DFT results

CeFe2Si2 in I4/mmm, no. 139 was studied in DFT-HSE06 (remark: without LO-TO splitting), where its maximum zone-center phonon frequency (no LO-TO splitting) equals 438 cm⁻¹.